First-principles data

LAK on r²SCAN geometries gives a Ga atom (bonded to 4 O; to 5 O without the defect; 3.31 Å from the defect) at an O vacancy holding one H (charge +1; as H on metal; the missing O was bonded to 1 In, 1 Ga and 2 Zn; nearest metals Zn at 1.7 Å, Zn at 1.8 Å, Ga at 2.1 Å, In at 3.0 Å and Zn at 3.2 Å) in a-InGaZnO4 cooled at a rate of 3 × 10¹² K/s (remark: such values missed their lab check; a learned potential made the glass; includes a lasting rearrangement of the glass) a NQCC C_Q for Ga-71 of 14.1 MHz.